DFT results

terbium iron boride (TbFe2B2) (space group I4/mmm, #139) by GGA-PBEsol -> lowest optical-branch frequency at the BZ center (negative for an imaginary mode) 140.5 1/cm
Li3TaSSe3 (space group R3m, #160) by GGA-PBEsol -> lowest optical-branch frequency at the BZ center (negative for an imaginary mode) 51.01 1/cm, mean electronic dielectric constant ε∞ 3.371, isotropically averaged refractive index n(λ → ∞) 1.836, birefringence (ne − no) -0.031